When one HCl molecule in amorphous hydrogenated silicon carbide (a-SiC:H) containing 42 at.% hydrogen (Si40C44H60 model) (at one cell's bottleneck, in a ring of 9 Si and 9 C atoms, centred 1.63 Å from the nearest atom of the undisturbed glass, closest contact H to H 1.46 Å) is calculated with PBE0-D3(BJ) on r²SCAN+rVV10 geometries (remark: not checked against measurements; the glass is a bond-switching model; for the intact gas, which may also react with the glass), the barrier to permeation (highest point of the easiest path through the glass, relative to the free gas) is 1.99 eV and the barrier to diffusion (highest point of the easiest path through the glass, relative to the lowest site) is 2.52 eV.
When migration of the antimony interstitial in niobium diboride (NbB2) (No. 191) is calculated with PBEsol on r²SCAN geometries (remark: not checked against measurements), the migration barrier (within the (001) plane) is 2.02 eV, the upper bound on the migration barrier (in all three dimensions) is 4.21 eV, the solution energy at the highest saddle (against bulk Sb) is 15.84 eV, the energy of the true interstitial above the lowest form, where it takes a host atom's site is 0.45 eV and the migration barrier as a true interstitial, never resting on a host atom's site is 4.12 eV.
When a regular Ge-Ge bond with added H and F near the interface of GeO2 on Ge(001) (1.1 Å into the Ge from interface 1) is calculated with r2SCAN (remark: one site in one model; shallow levels aren't counted), the stable charge across the gap of Ge is 0.00 e.
We ran LAK on r²SCAN geometries on rutile GeO2 (P42/mnm) with H on 1.04% of the O sites (7.5×10²⁰ cm⁻³) (periodic array of neutral dopants, at the undoped r2SCAN lattice, no spin-orbit coupling) (remark: the same calculation in HSE06 missed its lab check; the mass is rough, as the band is strongly mixed) and found that its optical effective mass of the electrons is 0.621 m_e and its unscreened plasma energy is 1.29 eV.